First-principles data

[r2SCAN+rVV10 with independent particles and HSE06's gap] In2Se3Sn [P3m1]: variation of the optical absorption onset with polarisation = 0.94 eV, ε∞ (IPA) = 8.82, theoretical maximum solar cell efficiency for a film 500 nm thick = 23.4 %, α at λ = 589 nm = 5.07 per μm
[r2SCAN with independent particles and HSE06's gap] LaSb3Se2Te7 [C222_1], gap: HSE06, wavelength: 589, thickness: 50: variation of the optical absorption onset with polarisation = 0.03 eV, α at λ = 589 nm = 49.38 per μm, theoretical maximum solar cell efficiency for a film 50 nm thick = 27.4 %, ε∞ (IPA) = 18.66
[r2SCAN with independent particles and HSE06's gap] AuCs2O4P [C2/m], gap: HSE06, wavelength: 589, thickness: 500: variation of the optical absorption onset with polarisation = 2.26 eV, α at λ = 589 nm = 0.00 per μm, theoretical maximum solar cell efficiency for a film 500 nm thick = 3.4 %, ε∞ (IPA) = 3.14, Abbe's number = 13.7
[r2SCAN+U with independent particles and r2SCAN+U's gap] O9Ta2V4 [R-3c]: variation of the optical absorption onset with polarisation = 0.04 eV, ε∞ (IPA) = 8.03, α at λ = 589 nm = 29.60 per μm, theoretical maximum solar cell efficiency for a film 30 nm thick = 19.0 %
[r2SCAN+D4 with independent particles and HSE06's gap] Ge2SSe [P2_1/m]: variation of the optical absorption onset with polarisation = 0.70 eV, theoretical maximum solar cell efficiency for a film 500 nm thick = 23.6 %, ε∞ (IPA) = 11.10, α at λ = 589 nm = 2.60 per μm
[r2SCAN+U+rVV10 with independent particles and r2SCAN+U+rVV10's gap] CuLuO3 [Pbcm]: variation of the optical absorption onset with polarisation = 0.03 eV, ε∞ (IPA) = 8.01
[r2SCAN+U+rVV10 with independent particles and r2SCAN+U+rVV10's gap] CaCuO2 [P4/mmm]: variation of the optical absorption onset with polarisation = 0.19 eV, ε∞ (IPA) = 6.58
[r2SCAN+U with independent particles and r2SCAN+U's gap] FeLa2O6Rh [P2_1/c]: variation of the optical absorption onset with polarisation = 0.06 eV, ε∞ (IPA) = 6.92, α at λ = 589 nm = 17.02 per μm, theoretical maximum solar cell efficiency for a film 50 nm thick = 16.9 %
[r2SCAN+D4 with independent particles and HSE06's gap] Ge8SeTe7 [R3m]: variation of the optical absorption onset with polarisation = 0.22 eV, theoretical maximum solar cell efficiency for a film 500 nm thick = 16.9 %, ε∞ (IPA) = 27.64, α at λ = 589 nm = 82.18 per μm
[r2SCAN+U with independent particles and r2SCAN+U's gap] Ba2CuO3 [C2/m]: variation of the optical absorption onset with polarisation = 1.63 eV, ε∞ (IPA) = 9.83, α at λ = 589 nm = 4.26 per μm
[r2SCAN with independent particles and HSE06's gap] Cu2SSiTe3Zn [Cm]: variation of the optical absorption onset with polarisation = 0.31 eV, ε∞ (IPA) = 8.79, theoretical maximum solar cell efficiency for a film 30 nm thick = 8.4 %, α at λ = 589 nm = 7.28 per μm
[r2SCAN with independent particles and HSE06's gap] Ga8In4Li6S5Se12Zn2 [P3m1]: variation of the optical absorption onset with polarisation = 1.20 eV, ε∞ (IPA) = 6.61, theoretical maximum solar cell efficiency for a film 500 nm thick = 23.5 %, α at λ = 589 nm = 1.37 per μm
[r2SCAN+rVV10 with independent particles and G0W0's gap] AlGaSb2 [I-42d]: variation of the optical absorption onset with polarisation = 0.03 eV, ε∞ (IPA) = 11.34, theoretical maximum solar cell efficiency for a film 30 nm thick = 10.3 %, α at λ = 589 nm = 3.44 per μm
[r2SCAN+rVV10 with independent particles and HSE06's gap] Ba3CdTe5 [P63/m]: variation of the optical absorption onset with polarisation = 0.22 eV, ε∞ (IPA) = 7.91, theoretical maximum solar cell efficiency for a film 500 nm thick = 12.7 %, α at λ = 589 nm = 4.49 per μm
[r2SCAN with independent particles and r2SCANh's gap] N3NdW [Pna2_1], gap: own, wavelength: 1550, thickness: 500: variation of the optical absorption onset with polarisation = 0.13 eV, α at λ = 1550 nm = 0.00 per μm, theoretical maximum solar cell efficiency for a film 500 nm thick = 17.1 %, ε∞ (IPA) = 10.54
[r2SCAN with independent particles and HSE06's gap] K2SeTe [Pnma]: variation of the optical absorption onset with polarisation = 0.09 eV, ε∞ (IPA) = 5.80, theoretical maximum solar cell efficiency for a film 500 nm thick = 4.9 %, α at λ = 589 nm = 0.00 per μm
[r2SCAN+rVV10 with independent particles and HSE06's gap] LiMg6Ga2AlTe9 [P2/c]: variation of the optical absorption onset with polarisation = 1.13 eV, ε∞ (IPA) = 6.28, theoretical maximum solar cell efficiency for a film 500 nm thick = 23.6 %, α at λ = 589 nm = 2.76 per μm
[r2SCAN with independent particles and r2SCAN's gap] B4O12Sr2TiZr [P-1], gap: own, wavelength: 589, thickness: 500: variation of the optical absorption onset with polarisation = 0.03 eV, α at λ = 589 nm = 0.00 per μm, theoretical maximum solar cell efficiency for a film 500 nm thick = 0.6 %, ε∞ (IPA) = 3.60, Abbe's number = 19.3
[r2SCAN with independent particles and HSE06's gap] In4S3Se [Cc], gap: HSE06, wavelength: 633, thickness: 500: variation of the optical absorption onset with polarisation = 0.26 eV, α at λ = 633 nm = 0.00 per μm, theoretical maximum solar cell efficiency for a film 500 nm thick = 13.9 %, ε∞ (IPA) = 8.19
[r2SCAN with independent particles and HSE06's gap] GaGeIn2S3 [P-3m1]: variation of the optical absorption onset with polarisation = 1.10 eV, ε∞ (IPA) = 7.57, theoretical maximum solar cell efficiency for a film 500 nm thick = 15.0 %, α at λ = 589 nm = 2.53 per μm
[r2SCAN+U with independent particles and r2SCAN+U's gap] O3V2 [Ibca]: variation of the optical absorption onset with polarisation = 0.12 eV, ε∞ (IPA) = 6.09, α at λ = 589 nm = 5.77 per μm, theoretical maximum solar cell efficiency for a film 50 nm thick = 9.8 %
[r2SCAN+U with independent particles and r2SCAN+U's gap] O3TiV [R3c]: variation of the optical absorption onset with polarisation = 0.00 eV, ε∞ (IPA) = 10.74, α at λ = 589 nm = 47.88 per μm, theoretical maximum solar cell efficiency for a film 30 nm thick = 14.0 %
[r2SCAN with independent particles and HSE06's gap] K2CuHgSiAs3 [Pm]: variation of the optical absorption onset with polarisation = 1.82 eV, ε∞ (IPA) = 10.26, theoretical maximum solar cell efficiency for a film 500 nm thick = 20.3 %, α at λ = 589 nm = 24.31 per μm
[r2SCAN+U with independent particles and r2SCAN+U's gap] YCuO3 [Pnma]: variation of the optical absorption onset with polarisation = 0.18 eV, ε∞ (IPA) = 9.27, α at λ = 589 nm = 26.16 per μm